compound & case & functional & remark & result \\
\hline
gaseous SnH(OMe)3⁻ & doublet, anion of: hydridotrimethoxotin & ωB97X-D3(BJ) & - & zero-point energy correction 3.504 eV \\
gaseous Cu(PMe3)⁻ & singlet, in loosely held pieces, anion of: (trimethylphosphine)copper & ωB97X-D3(BJ) & - & zero-point energy correction 3.096 eV \\
gaseous OsI2 & name: osmium diiodide & ωB97X-D3(BJ) & - & zero-point energy correction 0.032 eV \\
gaseous IrCp(C2H4)2⁻ & doublet, anion of: (cyclopentadienyl)bis(ethylene)iridium & ωB97X-D3(BJ) & the ion is at best metastable & zero-point energy correction 5.148 eV \\
gaseous RuCpEt(CO)2⁺ & doublet, cation of: dicarbonyl(cyclopentadienyl)(ethyl)ruthenium & ωB97X-D3(BJ) & - & zero-point energy correction 4.617 eV \\
gaseous FeBr2(CO)2 & name: dibromodicarbonyliron & ωB97X-D3(BJ) & - & zero-point energy correction 0.434 eV; lowest harmonic vibrational wavenumber 35 cm-1; highest harmonic frequency ω$_{max}$ 2283 cm-1 \\
gaseous RuBr2(CO)⁻ & doublet, anion of: dibromo(carbonyl)ruthenium & ωB97X-D3(BJ) & - & zero-point energy correction 0.265 eV; lowest harmonic vibrational wavenumber 65 cm-1; highest harmonic frequency ω$_{max}$ 1996 cm-1 \\
gaseous PF4⁺ & singlet, cation of: phosphorus tetrafluoride & ωB97X-D3(BJ) & - & zero-point energy correction 0.398 eV; lowest harmonic vibrational wavenumber 314 cm-1; highest harmonic frequency ω$_{max}$ 1180 cm-1 \\